Relaxed structures from a DFT study of interstitial Cu at the As core of the perfect 60° dislocation in GaAs (F-43m)

They can include metastable forms and reference structures, such as a clean host or a free molecule. Learned potentials proposed many of the starting structures, and made any amorphous part.

The defect in the dipole's cell (As288CuGa288, net moment 1 μB), relaxed in r2SCAN:
577
Lattice="18.9511 -19.7375 -0.8986 22.6495 19.7375 0.508 0 0 16.0337" pbc="T T T"
As 24.823 -0.431 -0.239
As 23.024 -3.709 0.009
Ga 18.358 -2.878 0.01
Ga 25.329 -2.867 0.005
Ga 23.189 -6.172 0.139
As 16.121 -3.753 0.128
As 20.64 -16.862 0.214
Ga 23.01 -16.019 0.205
As 23.184 -13.555 0.234
Ga 25.543 -12.753 0.238
As 25.605 -10.267 0.222
Ga 20.931 -9.457 0.225
As 20.883 -6.998 0.168
As 27.961 -6.91 0.196
As 30.347 -3.432 0.177
As 11.282 -0.646 0.24
Ga 16.119 -16.04 0.273
As 16.275 -13.586 0.335
Ga 18.578 -12.75 0.271
As 18.629 -10.295 0.276
Ga 27.948 -9.424 0.255
Ga 16.283 -6.202 0.254
Ga 30.305 -5.983 0.268
Ga 14.07 -9.482 0.405
As 14.021 -7.053 0.418
As 11.786 -10.288 0.527
Ga 11.681 -3.067 0.483
Ga 32.884 -2.738 0.493
Ga 9.487 -6.364 0.642
As 7.173 -7.039 0.741
As 40.433 -0.439 0.668
As 33.514 -0.317 0.731
Ga 35.921 0.44 0.687
As 9.484 -3.97 0.779
As 36.461 2.865 0.841
Ga 5.182 -2.849 0.895
Ga 32.132 3.967 1.014
Ga 34.441 7.04 0.971
As 5.712 -0.424 1.086
Ga 1.198 0.44 1.055
Ga 8.115 0.376 1.144
As 8.785 2.792 1.119
Ga 11.268 3.641 1.139
As 32.128 6.359 1.07
As 29.895 3.116 1.158
As 11.276 6.124 1.175
Ga 29.819 10.286 1.176
Ga 13.648 6.943 1.3
Ga 27.56 7.082 1.251
As 13.658 9.457 1.26
As 27.525 9.504 1.268
Ga 16.005 10.274 1.342
As 16.246 2.831 1.413
Ga 25.445 3.743 1.408
As 18.399 6.147 1.396
As 25.312 6.19 1.354
Ga 20.708 6.979 1.399
As 20.669 9.44 1.375
Ga 22.974 10.28 1.355
As 23.033 12.738 1.386
As 16.069 12.76 1.351
Ga 18.429 13.555 1.398
Ga 25.336 13.592 1.352
As 25.515 16.045 1.432
As 14.432 -0.531 1.466
As 23.208 2.859 1.496
Ga 18.556 3.685 1.475
As 18.629 16.019 1.46
Ga 21.001 16.862 1.473
As 21.366 -0.447 1.737
Ga 16.673 0.397 1.669
Ga 23.621 0.42 1.722
As 28.275 -0.354 1.767
As 19.535 -3.728 2.031
Ga 21.808 -2.885 1.985
Ga 30.275 0.896 2.046
As 26.61 -3.651 2.052
Ga 14.982 -2.953 2.137
Ga 28.957 -2.763 2.113
Ga 19.53 -16.026 2.227
Ga 22.034 -12.733 2.241
As 22.094 -10.27 2.231
Ga 24.422 -9.449 2.22
As 17.436 -7.035 2.246
As 24.393 -6.975 2.159
Ga 19.711 -6.182 2.166
Ga 26.719 -6.129 2.178
As 17.198 -16.886 2.264
As 19.707 -13.569 2.268
As 29.113 -10.3 2.279
Ga 17.489 -9.479 2.286
As 31.48 -6.884 2.302
Ga 15.178 -12.738 2.354
As 15.201 -10.303 2.39
Ga 12.184 0.463 2.391
Ga 12.89 -6.294 2.458
Ga 33.859 -6.121 2.451
As 12.783 -3.855 2.468
As 34.024 -3.639 2.504
Ga 10.641 -9.521 2.555
As 10.622 -7.116 2.622
Ga 36.458 -2.865 2.571
As 36.98 -0.435 2.681
Ga 39.356 0.417 2.681
Ga 6.076 -6.211 2.771
Ga 8.462 -3.108 2.831
Ga 32.57 0.721 2.776
As 6.161 -3.779 2.876
Ga 35.457 3.781 2.866
As 33.166 3.081 2.984
As 35.536 6.206 2.952
As 9.016 -0.742 3.146
As 2.272 -0.415 3.054
Ga 4.642 0.447 3.087
As 12.499 2.806 3.105
As 5.188 2.873 3.106
Ga 7.619 3.649 3.128
Ga 30.993 7.117 3.098
Ga 28.76 3.91 3.177
As 7.745 6.131 3.152
As 28.713 6.319 3.238
Ga 10.12 6.918 3.214
As 30.967 9.522 3.158
Ga 12.487 10.327 3.248
As 14.84 6.074 3.329
Ga 26.392 10.306 3.288
As 26.428 12.742 3.34
As 26.596 2.915 3.418
Ga 14.948 3.567 3.361
As 21.877 6.153 3.407
Ga 17.181 6.936 3.385
Ga 24.157 7.003 3.362
As 17.168 9.42 3.353
As 24.112 9.453 3.351
Ga 19.5 10.249 3.379
As 19.571 12.718 3.399
Ga 21.9 13.558 3.4
As 19.757 2.844 3.503
Ga 22.034 3.696 3.484
As 22.102 16.018 3.466
Ga 24.435 16.888 3.45
Cu 13.497 -1.129 3.605
As 17.898 -0.475 3.703
Ga 20.157 0.398 3.696
Ga 27.046 0.498 3.719
As 24.822 -0.431 3.769
As 23.024 -3.709 4.018
Ga 18.353 -2.909 4.018
Ga 25.328 -2.867 4.013
Ga 23.187 -6.172 4.149
As 20.638 -16.861 4.223
Ga 23.01 -16.02 4.218
As 23.182 -13.555 4.244
As 25.604 -10.268 4.234
Ga 20.929 -9.457 4.235
As 20.881 -6.997 4.179
As 27.959 -6.913 4.206
As 16.13 -3.804 4.164
As 30.345 -3.434 4.185
Ga 16.119 -16.04 4.282
As 16.273 -13.586 4.344
Ga 25.541 -12.755 4.255
Ga 18.577 -12.75 4.281
As 18.627 -10.296 4.287
Ga 27.949 -9.427 4.267
Ga 16.294 -6.234 4.258
Ga 30.304 -5.985 4.277
Ga 14.071 -9.5 4.414
As 14.029 -7.078 4.438
As 11.178 -0.561 4.398
As 11.784 -10.295 4.535
Ga 11.691 -2.999 4.513
Ga 32.883 -2.738 4.502
As 7.176 -7.038 4.75
Ga 9.492 -6.359 4.658
As 40.433 -0.439 4.676
As 33.513 -0.318 4.739
Ga 35.92 0.44 4.696
As 9.505 -3.965 4.789
As 36.46 2.865 4.85
Ga 5.169 -2.859 4.905
Ga 32.131 3.965 5.021
Ga 34.439 7.035 4.978
As 5.695 -0.437 5.096
Ga 8.096 0.341 5.114
Ga 1.198 0.441 5.064
As 8.77 2.746 5.136
As 32.126 6.355 5.077
As 29.894 3.114 5.166
Ga 11.284 3.422 5.208
As 11.299 5.986 5.219
Ga 29.819 10.287 5.185
Ga 13.636 6.908 5.314
Ga 27.56 7.081 5.259
As 13.653 9.432 5.267
As 27.525 9.503 5.276
Ga 15.998 10.262 5.348
As 16.212 2.776 5.428
Ga 25.444 3.742 5.416
As 18.387 6.126 5.402
As 25.311 6.189 5.361
Ga 20.697 6.966 5.404
As 20.663 9.43 5.382
Ga 22.968 10.273 5.362
As 23.027 12.732 5.394
As 16.065 12.751 5.357
Ga 18.425 13.551 5.405
Ga 25.33 13.586 5.36
As 25.505 16.039 5.441
As 23.207 2.858 5.503
Ga 18.522 3.656 5.473
As 18.628 16.015 5.468
Ga 21 16.861 5.481
As 14.537 -0.75 5.653
As 21.36 -0.446 5.747
Ga 16.687 0.331 5.667
Ga 23.617 0.419 5.729
As 28.275 -0.356 5.774
As 19.535 -3.728 6.047
Ga 21.807 -2.884 5.995
As 26.609 -3.652 6.06
Ga 28.957 -2.765 6.12
Ga 30.275 0.894 6.054
Ga 19.529 -16.027 6.236
As 22.092 -10.269 6.24
Ga 24.42 -9.448 6.228
As 24.392 -6.975 6.167
Ga 19.709 -6.182 6.18
Ga 26.718 -6.129 6.185
Ga 15.022 -3.044 6.23
As 17.197 -16.886 6.273
As 19.706 -13.569 6.278
Ga 22.032 -12.733 6.25
As 29.116 -10.32 6.281
Ga 17.489 -9.481 6.301
As 17.437 -7.039 6.267
As 31.479 -6.89 6.308
Ga 15.177 -12.741 6.365
As 15.201 -10.307 6.403
Ga 12.869 -6.295 6.455
Ga 33.857 -6.125 6.457
As 12.788 -3.887 6.475
As 34.024 -3.642 6.511
Ga 10.634 -9.535 6.563
As 10.612 -7.136 6.633
Ga 36.458 -2.866 6.579
As 36.98 -0.436 6.689
Ga 39.356 0.417 6.69
Ga 6.075 -6.209 6.778
Ga 8.463 -3.092 6.833
Ga 32.57 0.721 6.785
As 6.164 -3.777 6.88
Ga 35.456 3.781 6.875
As 33.165 3.08 6.993
As 35.534 6.205 6.962
As 9.051 -0.728 7.125
As 2.271 -0.416 7.064
Ga 4.641 0.442 7.102
As 5.188 2.868 7.118
Ga 7.625 3.63 7.148
Ga 30.989 7.11 7.106
As 12.655 2.664 7.23
Ga 28.759 3.906 7.185
As 7.749 6.117 7.159
As 28.71 6.314 7.246
Ga 10.131 6.888 7.21
As 30.96 9.512 7.167
As 14.868 6.103 7.338
Ga 12.487 10.317 7.252
Ga 26.391 10.306 7.295
As 26.427 12.742 7.347
Ga 13.147 0.183 7.393
As 26.594 2.913 7.425
Ga 14.968 3.615 7.388
As 21.875 6.154 7.414
Ga 17.197 6.953 7.392
Ga 24.156 7.003 7.368
As 17.176 9.431 7.361
As 24.11 9.453 7.359
Ga 19.505 10.256 7.386
As 19.573 12.722 7.406
Ga 21.901 13.56 7.408
As 19.752 2.846 7.507
Ga 22.029 3.697 7.488
As 22.101 16.019 7.475
Ga 24.433 16.888 7.46
As 17.912 -0.463 7.73
Ga 20.166 0.403 7.717
Ga 27.046 0.496 7.726
As 24.822 -0.431 7.776
As 23.024 -3.709 8.028
Ga 18.367 -2.891 8.037
Ga 25.328 -2.865 8.021
As 20.638 -16.862 8.232
Ga 23.01 -16.021 8.226
As 25.604 -10.27 8.239
Ga 20.927 -9.457 8.244
As 20.882 -6.997 8.19
As 27.96 -6.917 8.21
Ga 23.186 -6.17 8.157
As 16.163 -3.831 8.214
As 30.345 -3.435 8.192
Ga 16.117 -16.04 8.291
As 23.183 -13.557 8.252
Ga 18.576 -12.75 8.291
Ga 25.544 -12.758 8.258
As 18.626 -10.297 8.301
Ga 27.951 -9.434 8.267
Ga 16.294 -6.256 8.291
Ga 30.304 -5.987 8.282
As 16.272 -13.587 8.355
Ga 14.068 -9.496 8.424
As 14.02 -7.075 8.439
As 11.151 -0.655 8.411
As 11.782 -10.295 8.546
Ga 11.653 -3.034 8.472
Ga 32.883 -2.739 8.509
Ga 9.473 -6.374 8.663
As 40.433 -0.439 8.686
As 33.513 -0.318 8.747
Ga 35.92 0.439 8.704
As 7.162 -7.051 8.758
As 9.475 -3.99 8.792
Ga 5.173 -2.855 8.909
As 36.459 2.865 8.858
Ga 32.131 3.965 9.03
Ga 34.438 7.035 8.989
As 5.715 -0.439 9.101
Ga 8.132 0.342 9.101
Ga 1.199 0.44 9.074
As 8.814 2.749 9.141
As 32.125 6.355 9.087
As 29.893 3.114 9.175
Ga 11.354 3.441 9.212
As 11.311 5.995 9.227
Ga 29.811 10.278 9.193
Ga 13.647 6.92 9.319
Ga 27.557 7.077 9.267
As 13.657 9.44 9.276
As 27.519 9.497 9.284
As 16.245 2.826 9.443
Ga 25.443 3.741 9.422
As 18.401 6.145 9.411
As 25.309 6.187 9.369
Ga 20.707 6.978 9.414
As 20.669 9.439 9.39
Ga 16.002 10.268 9.356
Ga 22.973 10.279 9.371
As 23.031 12.736 9.402
As 16.068 12.755 9.366
Ga 18.427 13.554 9.414
Ga 25.333 13.589 9.367
As 25.508 16.041 9.448
As 14.449 -0.562 9.541
As 23.206 2.859 9.509
Ga 18.55 3.68 9.487
As 18.629 16.017 9.477
Ga 21.001 16.862 9.491
Ga 16.675 0.381 9.672
Ga 23.627 0.421 9.74
As 21.375 -0.445 9.758
As 28.273 -0.355 9.783
Ga 21.814 -2.883 10.009
As 19.542 -3.724 10.062
As 26.609 -3.65 10.066
Ga 14.944 -2.935 10.135
Ga 28.957 -2.763 10.128
Ga 30.274 0.895 10.063
Ga 19.528 -16.027 10.244
As 22.092 -10.269 10.248
Ga 24.421 -9.448 10.233
As 24.393 -6.974 10.174
Ga 19.711 -6.179 10.19
Ga 26.718 -6.126 10.188
As 17.196 -16.886 10.282
As 19.705 -13.57 10.287
Ga 22.031 -12.732 10.256
As 29.117 -10.31 10.286
Ga 17.49 -9.485 10.318
As 17.441 -7.044 10.29
As 31.481 -6.884 10.315
Ga 15.176 -12.737 10.376
As 15.2 -10.303 10.414
Ga 12.876 -6.274 10.458
Ga 33.859 -6.121 10.465
As 12.762 -3.86 10.454
As 34.025 -3.639 10.519
Ga 10.636 -9.523 10.573
As 10.616 -7.122 10.639
Ga 36.458 -2.865 10.587
As 36.98 -0.434 10.698
Ga 39.356 0.417 10.698
Ga 6.076 -6.205 10.786
Ga 8.464 -3.087 10.834
Ga 32.569 0.721 10.793
As 6.164 -3.772 10.889
Ga 35.456 3.781 10.884
As 33.165 3.08 11.002
As 35.535 6.205 10.971
As 9.053 -0.718 11.139
As 2.28 -0.415 11.071
Ga 4.653 0.442 11.101
As 5.198 2.869 11.121
Ga 7.639 3.633 11.138
Ga 30.991 7.114 11.115
Ga 28.759 3.908 11.194
As 7.753 6.121 11.163
Ga 10.133 6.901 11.209
As 30.963 9.518 11.175
As 12.663 2.715 11.263
As 14.876 6.123 11.349
As 28.711 6.317 11.255
Ga 12.488 10.326 11.257
Ga 26.393 10.308 11.304
Ga 13.136 0.249 11.394
As 26.594 2.915 11.434
Ga 14.987 3.639 11.402
As 21.881 6.159 11.423
Ga 17.206 6.966 11.401
Ga 24.16 7.007 11.378
As 17.181 9.442 11.369
As 24.113 9.456 11.368
Ga 19.511 10.262 11.395
As 19.577 12.727 11.415
As 26.428 12.745 11.356
Ga 21.906 13.564 11.417
As 19.765 2.856 11.519
Ga 22.04 3.703 11.499
As 22.106 16.022 11.485
Ga 24.44 16.89 11.469
As 17.916 -0.449 11.719
Ga 20.172 0.411 11.716
Ga 27.047 0.498 11.738
As 24.823 -0.43 11.789
As 23.028 -3.708 12.039
Ga 18.349 -2.881 12.036
Ga 25.332 -2.866 12.032
As 20.639 -16.862 12.237
Ga 23.01 -16.02 12.225
As 25.604 -10.266 12.243
As 20.884 -6.995 12.199
As 27.959 -6.904 12.214
Ga 23.189 -6.171 12.166
As 16.111 -3.756 12.157
As 30.346 -3.431 12.201
Ga 16.118 -16.04 12.3
As 23.182 -13.556 12.256
Ga 18.578 -12.752 12.302
Ga 25.541 -12.754 12.259
As 18.63 -10.299 12.313
Ga 20.93 -9.456 12.253
Ga 27.946 -9.414 12.264
Ga 16.276 -6.2 12.278
Ga 30.305 -5.981 12.289
As 16.273 -13.585 12.364
Ga 14.068 -9.483 12.433
As 14.017 -7.057 12.446
As 11.154 -0.633 12.42
Ga 11.655 -3.01 12.465
Ga 32.884 -2.737 12.518
As 11.785 -10.29 12.552
Ga 9.477 -6.362 12.671
As 40.435 -0.438 12.693
Ga 35.919 0.44 12.713
As 7.167 -7.043 12.766
As 9.482 -3.972 12.798
As 33.513 -0.317 12.756
Ga 5.178 -2.851 12.919
As 36.46 2.865 12.868
Ga 32.131 3.966 13.039
Ga 34.44 7.039 12.997
As 5.717 -0.433 13.113
Ga 1.202 0.44 13.079
Ga 8.135 0.364 13.108
As 8.811 2.769 13.148
As 32.127 6.358 13.095
As 29.894 3.116 13.184
Ga 11.342 3.486 13.215
As 11.306 6.03 13.234
Ga 29.815 10.284 13.202
Ga 13.648 6.939 13.324
Ga 27.559 7.081 13.276
As 13.659 9.454 13.283
As 27.523 9.502 13.294
Ga 25.446 3.743 13.433
As 18.406 6.154 13.419
As 25.311 6.19 13.379
Ga 20.714 6.983 13.423
As 20.673 9.444 13.4
Ga 16.006 10.275 13.364
Ga 22.977 10.282 13.38
As 23.034 12.739 13.412
As 16.069 12.761 13.374
Ga 18.43 13.557 13.422
Ga 25.337 13.591 13.377
As 14.487 -0.549 13.49
As 16.255 2.839 13.453
As 23.209 2.861 13.52
Ga 18.559 3.691 13.497
As 18.631 16.02 13.485
As 25.514 16.043 13.459
Ga 21.003 16.863 13.498
Ga 16.708 0.396 13.67
As 21.363 -0.442 13.767
As 28.276 -0.355 13.792
Ga 23.62 0.422 13.75
Ga 21.806 -2.88 14.011
As 19.53 -3.719 14.06
As 26.613 -3.651 14.078
Ga 14.95 -2.92 14.144
Ga 28.959 -2.763 14.138
Ga 30.276 0.897 14.073
Ga 24.424 -9.448 14.242
As 24.396 -6.975 14.183
Ga 19.708 -6.175 14.195
Ga 26.721 -6.129 14.201
As 17.198 -16.887 14.289
Ga 19.531 -16.029 14.251
As 19.71 -13.573 14.295
Ga 22.035 -12.734 14.264
As 22.096 -10.27 14.256
As 29.108 -10.274 14.284
Ga 17.486 -9.466 14.317
As 17.429 -7.018 14.278
As 31.481 -6.878 14.325
Ga 15.177 -12.734 14.382
As 15.2 -10.297 14.419
Ga 12.875 -6.26 14.468
Ga 33.861 -6.119 14.475
As 12.759 -3.835 14.458
As 34.025 -3.637 14.528
Ga 10.641 -9.521 14.58
As 10.62 -7.118 14.644
Ga 36.459 -2.865 14.596
As 36.981 -0.435 14.706
Ga 39.357 0.416 14.706
Ga 6.087 -6.193 14.795
Ga 8.493 -3.066 14.846
Ga 32.571 0.722 14.803
As 6.185 -3.754 14.9
Ga 35.457 3.783 14.892
As 33.166 3.082 15.011
As 35.536 6.208 14.979
As 2.277 -0.414 15.08
Ga 4.647 0.448 15.107
As 5.187 2.875 15.126
Ga 7.618 3.642 15.14
Ga 30.993 7.117 15.123
As 9.035 -0.663 15.191
Ga 28.76 3.91 15.203
As 7.745 6.131 15.166
Ga 10.106 6.958 15.19
As 30.966 9.521 15.183
Ga 13.234 0.355 15.307
As 12.647 2.787 15.266
As 28.713 6.319 15.264
Ga 12.489 10.334 15.266
Ga 26.398 10.314 15.314
As 26.596 2.916 15.443
Ga 14.992 3.666 15.401
As 14.878 6.143 15.354
As 21.881 6.16 15.433
Ga 17.211 6.973 15.409
Ga 24.161 7.009 15.387
As 17.183 9.447 15.379
As 24.117 9.46 15.377
Ga 19.513 10.265 15.403
As 19.578 12.729 15.424
As 26.437 12.753 15.365
Ga 21.906 13.565 15.425
As 19.763 2.856 15.529
Ga 22.04 3.703 15.509
As 22.106 16.022 15.493
Ga 24.439 16.891 15.477
As 17.893 -0.447 15.741
Ga 20.158 0.41 15.73
Ga 27.047 0.498 15.745
